First-principles data

r²SCAN+rVV10 run on antiperovskite La3AlC finished: net spin moment = 0.00 μB/atom
DFT (r2SCAN) run on Ni6Si2B in P-62m, hydrogen interstitial defect finished: H binding energy (one added atom) = -0.53 eV, partial atomic volume of a single added H atom = 3.2 Å³, ΔM_tot of the cell on adding one H atom = 0.00 Bohr magnetons
embedded-cluster CASCI(3,5) on r²SCAN orbitals run on Cr(III)-doped Cs2KInF6 pressurized to 4 GPa finished: ²E_g energy level = 1.970 eV, Stokes shift (4T2) = 0.348 eV, emission photon energy = 1.394 eV
derived from a search for surface states (r²SCAN+rVV10) run on BiCu3S3 in P212121 finished: surface-to-bulk band gap ratio (semilocal DFT) = 100 %